stishovite (SiO2) (P4_2/mnm) by DFT (PBEsol) => bulk modulus 293 GPa [measured: bulk modulus = 306 GPa (stishovite, adiabatic)]